Calculated properties

formula, symmetry, case, method, remark, result
clean TiN(100), -, "tricarbonyl(2,3-dimethylbutadiene)ruthenium adsorbed on a full inhibitor layer of bis(dimethylamino)dimethylsilane (bound by SiMe2(NMe2)2 → SiC4H12N* + C2H6N*; 1.1 per nm²), less one molecule per cell,, in-plane cell area 1.78 nm², pressure of the gas 10 Pa", transition-state theory on rev-vdW-DF2//r2SCAN+rVV10, not checked against measurements; with estimated vibrations, "log10 θeq of the intact molecule at 250 °C, neglecting reactions -4.8"
a-HfO2 slab with 6.7 surface OH per nm², -, "(cyclopentadienyl)tris(dimethylamido)hafnium adsorbed on a full inhibitor layer of benzenethiol (bound by PhSH + OH* → C6H5S* + H2O; 4.2 per nm²), in-plane cell area 1.19 nm², pressure of the gas 10 Pa", transition-state theory on ωB97M-V//r2SCAN+rVV10, not checked against measurements; one patch of a glass that a learned potential made; with estimated vibrations, "log10 θeq of the intact molecule at 250 °C, neglecting reactions -7.0"
the reaction Ni(CH3C(O)CHC(CH2)O)* → Ni* + CH3C(O)CHC(CH2)O* on Ni/Si-terminated NiSi(111), -, -, rev-vdW-DF2, this method missed its lab check, forward activation barrier from the adsorbed reactant 0.76 eV
gaseous ethylenediamine, -, "N atom (bonded to 2 H and C; N-C 1.47 Å), isolated molecule", r2SCAN on r2SCAN+rVV10 geometries, -, "ground-state partial charge on N from Bader analysis -1.18 e; Bader atomic charge q(N) in the core-hole final state, hole charge counted -1.20 e"
amorphous InGaZnO4 of low density (5.24 g/cm³), -, "O atom (bonded to 2 In and 2 Zn at 1.99 to 2.19 Å), defect-free, quenched sample 6", LAK on r2SCAN geometries, such values missed their lab check; a learned potential made the glass, electric quadrupole coupling constant C_Q of the O-17 nucleus -1.37 MHz
IrSi, Pnma, interstitial Ir, PBEsol + transition-state theory with r2SCAN vibrations, "the same calculation in r2SCAN missed its lab check on diffusion in compounds; the perfect crystal would probably distort at 0 K; the crystal distorts easily, so it may depend on the cell", base-10 logarithm of the b-axis defect diffusivity in cm²/s at 300 °C -18.5
LaAuAl3, I4mm, after r2SCAN structural relaxation, PBEsol + Boltzmann transport with a constant mean free path, the same calculation in r2SCAN missed its lab check, "normal Hall coefficient at 295 K (low field along a, negative for n-type conduction) 3.60 ×10⁻¹⁰ m³/C; normal Hall coefficient at 295 K in a weak magnetic field parallel to c (negative for n-type conduction) 4.43 ×10⁻¹⁰ m³/C; ordinary ⟨RH⟩ (295 K, B → 0, orientation average) 3.88 ×10⁻¹⁰ m³/C"
Lu-doped wurtzite AlN with Lu on 33.3% of cation sites, -, "(0001) film, 0% biaxial strain, one Al32Lu16N48 SQS", r2SCAN+rVV10, -, effective coordination number of Al 3.9; mean bond distance of Al to its bonded neighbours 1.917 angstrom; effective coordination number of Lu 4.0; mean bond distance of Lu to its bonded neighbours 2.166 angstrom; effective coordination number of N 3.6; mean bond distance of N to its bonded neighbours 1.962 angstrom
a-Ta2O5 slab with 4.7 surface OH per nm², -, "reaction O-H* + Ru(EtCp)(NC4H4) → O-Ru(EtCp)* + pyrrole (Ru(EtCp)(NC4H4) = (ethylcyclopentadienyl)(pyrrolyl)ruthenium), simulation cell cross-section 1.27 nm²", HSE06-D3(BJ)//r2SCAN+rVV10, r2SCAN+rVV10 missed its lab check on barriers; a lower path may exist; one patch of a glass that a learned potential made; the slab has a lower form, activation barrier relative to the adsorbed state 1.44 eV; saddle-point energy relative to the isolated reactants -0.74 eV
bare bixbyite In2O3(111), -, "reaction In* + 3 Hhfac(g) → In vacancy holding 3 H + In(hfac)3(g) at a top In atom (originally bonded to 5 O), 1.78 nm² cell", RPBE//r2SCAN+rVV10, r2SCAN+rVV10 missed its lab check on which materials etch, ΔE_overall per atom removed -0.73 eV
the gas-phase reaction Mo(OMe)6 → Mo(OMe)5 + OMe, -, -, PBE0-D3(BJ), -, Mo-O internuclear distance to the outgoing ligand in the undissociated reactant 1.905 angstrom; sum of Wiberg-Mayer bond orders to the leaving ligand 0.81; k_rel (relaxed force constant) of the bond undergoing dissociation 280 N/m; Bader charge of the leaving ligand in the reactant -0.50 e; unrelaxed electronic dissociation energy 343 kJ mol⁻¹
zincblende Si0.5Ge0.5, -, "Ge_i defect, an ordered alloy, charge +1, spin 1/2, about Cs symmetry, nucleus: Ge with 3 Si at 2.39 to 2.42 Å and 1 Ge at 2.48 Å, 3.19 Å from the atom with the most spin", DD-PBE0 on HSE06 geometries, this charge is never the stable one, local spin population from Voronoi analysis 0.029 electrons
α-Ga2O3, -, C_i defect, r2SCAN with HSE06 band edges, a lower state may be missing; a charge may not be stable; an unsure finite-size correction; the host's gap may be too narrow, charge-state transition level (2+/4+) referenced to the VBM 3.12 eV; charge-state transition level (2+/4+) under the CBM 1.52 eV
gas-phase reaction FeF2 → FeF + F, -, -, a collision-limit estimate on CCSD(T)//PBE0-D3(BJ), not checked against measurements; a ground state's spin is unsure, upper-limit estimate of log10(k∞ / s⁻¹) at T = 200 °C -44.7; upper-limit estimate of log10(k∞ / s⁻¹) at T = 300 °C -34.0; upper-limit estimate of log10(k∞ / s⁻¹) at T = 400 °C -26.5
wurtzite GaN, P63mc, "Na_Ga defect, spin state with total moment 2 μB for defect charge 0 and 1 μB for defect charge -1", DD-r2SCAN, such values missed their lab check, "Eem for electron capture at q = 0 (vertical, if radiative) 1.92 eV; vertical optical transition energy for electron ionization at q = -1 3.08 eV; Eem for hole capture at q = -1 (vertical, if radiative) 0.61 eV; vertical excitation energy from the VBM to the defect level, initial charge state 0 1.77 eV"
the gas-phase reaction Ga(dmp)3 → Ga(dmp)2 + dmp, -, dmp: 3-dimethylaminopropyl, ωB97M-V//PBE0-D3(BJ), not checked against measurements, bond-breaking enthalpy at 298 K 318.6 kJ mol⁻¹; ΔGr at 298 K and 1 bar 250 kJ mol⁻¹; ΔGr at 500 K and 1 bar 201 kJ mol⁻¹; ΔGr at 700 K and 1 bar 151 kJ mol⁻¹